Simulation summary

At the SOGGA11 level, PbGa2PdCa (I4mm) (remark: doubtful: it relaxed to a cell whose proportions differ from the given one's by over 8%) shows a formation energy of -0.54 eV per atom. According to PBEsol, Bi2LaSb (C2/m) has a lattice constant a of 6.734 Å, a lattice constant b of 6.746 Å, a lattice constant c of 5.132 Å, a density of 9.667 g/cm³, a mean distance to the nearest neighbour of 3.367 Å and a mean distance from Sb to its 12 nearest neighbours of 3.458 Å. At the SevenNet-0 (machine-learned potential) level, RhRuZr4 (P4/mmm) shows a lowest optical phonon at the zone centre (negative if imaginary) of 15.71 cm⁻¹. According to vdW-DF3-opt1, CaPdTe (P-6m2) has a volume of 24.1 Å³ per atom. According to PBEsol, ThCs2I4Br2 (C2/m) has a highest zone-centre vibration of the computed cell of 192.5 cm⁻¹ and an energy of mixing from Cs2ThI6 and Cs2ThBr6 in the P-3m1 structure of 1.839 meV/atom. At the r2SCAN level, body-centered tetragonal In ([001] axis strained by +2%, remaining dimensions unchanged) shows a resistivity times mean free path, ρλ (in the basal plane) of 7.778 10⁻¹⁶ Ω m² and a resistivity times mean free path, ρλ (along c) of 7.103 10⁻¹⁶ Ω m². According to RS-DDH, Sn2ZrS6 (R-3) has a calculated smallest direct gap of 1.817 eV. According to HSE06+D3(BJ), GaLa2SbTe6 (Cm) (remark: doubtful: this method may have relaxed the cell to another structure than the given one) has a calculated smallest direct gap of 1.125 eV. According to HSE06, Al5NbTi2 (I4/mmm) (remark: doubtful: it includes the strain energy of another functional's geometry) has a formation energy of -0.46 eV per atom. At the r2SCAN level, V2SrO6 (C2/m) (remark: doubtful) shows an electron effective mass of 2.08 electron masses. According to r2SCAN+rVV10, B2 RuV (Pm-3m) (-1.5% isotropic strain within the (110) plane) has a density of states within about 0.2 eV of the Fermi level of 1.478 states/eV per atom, a mean Fermi velocity of 3.224 10⁵ m/s, an energy relative to the unstrained cell of 7.685 meV/atom and a mean in-plane stress, positive in tension of -6.128 GPa. At the PBEsol level, Al3GaN3As (Cm) (at 8 GPa) shows a density of states within about 0.2 eV of the Fermi level of 0.086 states/eV per atom.